Computed values

formula & symmetry & system & functional & remark & result \\
\hline
a-SiO2 with 4.1 OH/nm² & - & reaction O-H* + O-Hf(NEt2)3* → (O)2Hf(NEt2)2* + HNEt2 (later ligand exchange; following O-H* + Hf(NEt2)4 → O-Hf(NEt2)3* + HNEt2; the grafted Hf is bonded to one O of the surface), 1.45 nm² surface cell & ωB97M-V//r2SCAN+rVV10 & r2SCAN+rVV10 missed its lab check on barriers; may be largely strain; one patch of a glass that a learned potential made & reaction barrier 0.16 eV; ΔE‡_rev (adsorbed products) 0.92 eV; energetic span δE, max(E_j − E_i) with state j after state i, desorption included 0.69 eV \\
gas-phase reaction TaBr5 + H2S → TaBr4(SH) + HBr & - & - & PBE0-D3(BJ) & not checked against measurements & reaction enthalpy change, ΔH_rxn (298 K) 21.5 kJ/mol; entropy change of the reaction at 298 K and 1 bar 3 J/(mol K) \\
Si-I & - & oxygen substitutional & r2SCAN with HSE06 band edges & a less sure level & no-phonon line energy for hole trapping by the defect in charge state -1 0.89 eV; d_FC (hole capture, initial charge state -1) 0.17 eV; mean phonon energy of the q → q + 1 hole-capture transition with q = -1 28 meV; classical hole capture barrier (q = -1) 0.79 eV; luminescence band width at 300 K for capture of a hole by the defect with charge -1 0.23 eV \\
monoclinic HfO2 & - & sodium incorporated on the hafnium sublattice, M_tot = 0 μ_B at q = -1, M_tot = 1 μ_B at q = -2 & r2SCAN + one-dimensional multiphonon theory with HSE06 coupling & one charge is never the lowest (negative U); one vibration describes it poorly; from an extrapolated curve; such values missed their lab check badly, and real capture can be far faster & electron-capture cross section of the -1 charge state at 300 K, direct multiphonon process 4.9e-17 cm² \\
gas-phase dissociative ionization e⁻ + NiCl2(thf) → NiCl(thf)⁺ + Cl + 2 e⁻ & - & thf: tetrahydrofuran & r2SCAN-D4//ωB97X-D3(BJ) & not checked against measurements & thermodynamic threshold energy at 0 K 10.76 eV \\
α-Ga2O3 & R-3c & C on O's site, charge +4, C relaxed off the site, like an interstitial beside a vacancy, no free-carrier scattering, 1e20 defects/cm³, averaged over directions & r2SCAN + T-matrix and Boltzmann transport & this method missed its lab check on dopants that give free carriers; the defect's scattering is probably a little low & phonon thermal conductivity at 300 K with defect-induced force-constant changes but no mass difference 9.97 W/(m K) \\
isolated neutral Cr–Cs atom pair & - & lowest electronic state found, head-on collision, vs. center-of-mass energy & scalar-relativistic LDA & not checked against measurements & apsis of the collision at 1000 eV 0.617 Å; apsis of the collision at 3000 eV 0.4404 Å \\
Cu(110) slab with a single Mn-for-Cu substitution at 2.5 Å depth & - & - & RPBE on rescaled rev-vdW-DF2 geometries & the same calculation in rev-vdW-DF2 missed its lab check on pure metals & energy change on replacing one Cu with Mn (free-atom Mn and solid Cu references) -3.01 eV; segregation energy relative to the equivalent site 3.7 Å below the surface (negative if this site is favored) -0.10 eV \\